Calculated properties

dissociation of adsorbed C2H2 into adsorbed CHC and H on Mo(110)
functional: optB88-vdW//rev-vdW-DF2
remark: the same calculation in rev-vdW-DF2 missed its lab check
activation barrier from the adsorbed reactant: 1.10 eV
energy of the transition state relative to the gas-phase reactant: -2.88 eV

the reaction Ru(chd)* → Ru* + chd* on Ru(10-15), chd: 1,3-cyclohexadiene
functional: optB88-vdW//rev-vdW-DF2
remark: the same calculation in rev-vdW-DF2 missed its lab check
activation barrier from the adsorbed reactant: 0.52 eV